First-principles data

[DFT (r2SCAN)] Ir1 La1 Pt1 (Imma): σ_abs/V for a small spherical nanoparticle in water at λ = 400–700 nm = 13 μm²/μm³, σ_abs/V for a small spherical nanoparticle in water at λ = 700–1350 nm = 3.1 μm²/μm³
[DFT (r2SCAN)] Au2 Sn1 Tm2 (P42/mnm): σ_abs/V for a small spherical nanoparticle in water at λ = 400–700 nm = 16 μm²/μm³, σ_abs/V for a small spherical nanoparticle in water at λ = 700–1350 nm = 3.8 μm²/μm³
[DFT (r2SCAN)] Al1 Hf1 Rh1 (P-62m): σ_abs/V for a small spherical nanoparticle in water at λ = 400–700 nm = 12 μm²/μm³, σ_abs/V for a small spherical nanoparticle in water at λ = 700–1350 nm = 5.8 μm²/μm³
[DFT (r2SCAN)] Al1 Ge2 Y2 (Immm): σ_abs/V for a small spherical nanoparticle in water at λ = 400–700 nm = 13 μm²/μm³, σ_abs/V for a small spherical nanoparticle in water at λ = 700–1350 nm = 4.9 μm²/μm³
[DFT (r2SCAN)] Au11 Sc3 (Immm): σ_abs/V for a small spherical nanoparticle in water at λ = 400–700 nm = 20 μm²/μm³, σ_abs/V for a small spherical nanoparticle in water at λ = 700–1350 nm = 5.2 μm²/μm³
[DFT (r2SCAN)] La1 Y3 (P63/mmc): σ_abs/V for a small spherical nanoparticle in water at λ = 400–700 nm = 18 μm²/μm³, σ_abs/V for a small spherical nanoparticle in water at λ = 700–1350 nm = 5.8 μm²/μm³
[DFT (r2SCAN)] In2 La1 Mg1 Zn1 (I-4m2): σ_abs/V for a small spherical nanoparticle in water at λ = 400–700 nm = 15 μm²/μm³, σ_abs/V for a small spherical nanoparticle in water at λ = 700–1350 nm = 5.2 μm²/μm³
[DFT (r2SCAN)] HfTaB2 (Amm2): σ_abs/V for a small spherical nanoparticle in water at λ = 400–700 nm = 14 μm²/μm³, σ_abs/V for a small spherical nanoparticle in water at λ = 700–1350 nm = 5.1 μm²/μm³
[DFT (r2SCAN)] Pd7 Te2 Y1 (I4/mmm): σ_abs/V for a small spherical nanoparticle in water at λ = 400–700 nm = 17 μm²/μm³, σ_abs/V for a small spherical nanoparticle in water at λ = 700–1350 nm = 5.2 μm²/μm³
[r2SCAN+rVV10] NaAu2Sb2 (C2/m): σ_abs/V for a small spherical nanoparticle in water at λ = 400–700 nm = 12 μm²/μm³, σ_abs/V for a small spherical nanoparticle in water at λ = 700–1350 nm = 7.5 μm²/μm³
[DFT (r2SCAN)] Ca2 Ge2 Si1 (C2/m): σ_abs/V for a small spherical nanoparticle in water at λ = 400–700 nm = 12 μm²/μm³, σ_abs/V for a small spherical nanoparticle in water at λ = 700–1350 nm = 5.9 μm²/μm³
[DFT (r2SCAN)] Hf3 Mg1 N4 (Pm-3m): σ_abs/V for a small spherical nanoparticle in water at λ = 400–700 nm = 48 μm²/μm³, σ_abs/V for a small spherical nanoparticle in water at λ = 700–1350 nm = 4.8 μm²/μm³
[DFT (r2SCAN)] Sr2IrSi3 (Fmmm): σ_abs/V for a small spherical nanoparticle in water at λ = 400–700 nm = 18 μm²/μm³, σ_abs/V for a small spherical nanoparticle in water at λ = 700–1350 nm = 4.7 μm²/μm³
[DFT (r2SCAN)] C3 N2 Nb1 Ti4 (R-3m): σ_abs/V for a small spherical nanoparticle in water at λ = 400–700 nm = 16 μm²/μm³, σ_abs/V for a small spherical nanoparticle in water at λ = 700–1350 nm = 11 μm²/μm³
[DFT (r2SCAN)] Ru1 Sn3 Y1 (I4mm): σ_abs/V for a small spherical nanoparticle in water at λ = 400–700 nm = 14 μm²/μm³, σ_abs/V for a small spherical nanoparticle in water at λ = 700–1350 nm = 4.1 μm²/μm³
[DFT (r2SCAN)] Cd4 Hg1 O5 (I4/m): σ_abs/V for a small spherical nanoparticle in water at λ = 400–700 nm = 8.2 μm²/μm³, σ_abs/V for a small spherical nanoparticle in water at λ = 700–1350 nm = 0.74 μm²/μm³